Simulation summary

HSE06 hybrid DFT gives B₂Cu₂KS₆Y [P-3, no. 147] a magnetic moment per atom of 0.00 Bohr magnetons per atom.
HSE06 hybrid DFT predicts that ScInS2 [P63/mmc] has a magnetic moment per atom of 0.00 Bohr magnetons per atom.
r2SCAN meta-GGA predicts that Mn₃Ni₅Sn₄ [P-3m1, no. 164] has a magnetic moment per atom of 0.00 Bohr magnetons per atom.
r2SCAN meta-GGA gives protactinium monocarbide (PaC) [P6₃/mmc, no. 194] a magnetic moment per atom of 0.00 Bohr magnetons per atom.
r²SCAN+rVV10 gives ordered Sn₀.₈Si₀.₂Te [P1, no. 1] a magnetic moment per atom of 0.00 Bohr magnetons per atom.
DFT (PBEsol) predicts that CsS₃YZn [Cmcm, no. 63] has a magnetic moment per atom of 0.00 Bohr magnetons per atom.
r²SCAN+U predicts that AlCr₃O₁₂Rh [R-3, no. 148] has a magnetic moment per atom of 0.00 Bohr magnetons per atom.
r²SCANh predicts that C₃Li₂N₆Si [R-3c, no. 167] has a magnetic moment per atom of 0.00 Bohr magnetons per atom.
r2SCAN meta-GGA predicts that AsBBe₈S₆Se₂ [P3m1, no. 156] has a magnetic moment per atom of 0.00 Bohr magnetons per atom.
r2SCAN meta-GGA predicts that cubic hafnium(IV) nitride [I-43d, no. 220] has a magnetic moment per atom of 0.00 Bohr magnetons per atom.
r2SCAN meta-GGA predicts that Al₃Ta₅ [P-4m2, no. 115] has a magnetic moment per atom of 0.00 Bohr magnetons per atom.
r2SCAN meta-GGA gives tantalum monoxide (TaO) [Pm-3m, no. 221] a magnetic moment per atom of 0.00 Bohr magnetons per atom.
r²SCAN+rVV10 gives GeO₅Sb₂ [Cmc2₁, no. 36] a magnetic moment per atom of 0.00 Bohr magnetons per atom.
r2SCAN meta-GGA gives BiAlTeO6 [P-31c] a magnetic moment per atom of 0.00 Bohr magnetons per atom.
r2SCAN meta-GGA gives CuInS2 [P2/m] a magnetic moment per atom of 0.00 Bohr magnetons per atom.
r²SCAN+U predicts that AsCu₃O₃ [R3c, no. 161] has a magnetic moment per atom of 0.00 Bohr magnetons per atom.
r2SCAN meta-GGA predicts that Ca₃Pr₃Th₂Zn₄ [P4/mmm, no. 123] (remark: 4f moments left out) has a magnetic moment per atom of 0.00 Bohr magnetons per atom.
HSE06+D3 predicts that As₈O₁₂S₁₀ [Cm, no. 8] has a magnetic moment per atom of 0.00 Bohr magnetons per atom.
r2SCAN meta-GGA gives Ba₂MoO₆Ta [P4/mmm, no. 123] a magnetic moment per atom of 0.00 Bohr magnetons per atom.
r2SCAN meta-GGA predicts that L12 Co₃Ta has a magnetic moment per atom of 0.46 Bohr magnetons per atom.
r²SCAN+U gives CuMg5O6 [C2/m] a magnetic moment per atom of 0.00 Bohr magnetons per atom.
r2SCAN meta-GGA gives F₆Mg₂Zn [Cmmm, no. 65] a magnetic moment per atom of 0.00 Bohr magnetons per atom.
DFT (PBEsol) gives Co3RuGa4 [Im-3m] a magnetic moment per atom of 0.00 Bohr magnetons per atom.
r2SCAN meta-GGA predicts that GaLu₃Mg₂O₁₂Ti₂ [I4₁/acd, no. 142] has a magnetic moment per atom of 0.00 Bohr magnetons per atom.
r²SCAN+rVV10 predicts that AlAsO₂SiY₂Zn [R3m, no. 160] has a magnetic moment per atom of 0.00 Bohr magnetons per atom.
r²SCAN+U gives Mo₃O₁₄V₂ [Pna2₁, no. 33] a magnetic moment per atom of 0.00 Bohr magnetons per atom.
r2SCAN meta-GGA predicts that Al₄NaO₂₇Re₄W₃ [Pmc2₁, no. 26] has a magnetic moment per atom of 0.00 Bohr magnetons per atom.
r2SCAN meta-GGA gives Cl₂Li₂S₂Sn [R-3m, no. 166] a magnetic moment per atom of 0.00 Bohr magnetons per atom.
HSE06 hybrid DFT predicts that Al₃GeRbSb₂ [C2/c, no. 15] has a magnetic moment per atom of 0.00 Bohr magnetons per atom.
r2SCAN meta-GGA predicts that In3Ga2Al5Sb8As2 [P1] has a magnetic moment per atom of 0.00 Bohr magnetons per atom.
r²SCAN+U gives CoTaNb2O5 [Amm2] (remark: the magnetic order is undecided) a magnetic moment per atom of 0.25 Bohr magnetons per atom.
r²SCANh gives CsNbO₇TiZr [P-1, no. 2] a magnetic moment per atom of 0.00 Bohr magnetons per atom.